Computed values

1. HfS$_5$SeSn$_2$ [No. 8]: PET-MAD-S 1.6+D3(BJ) (machine-learned potential) bulk modulus B 37 GPa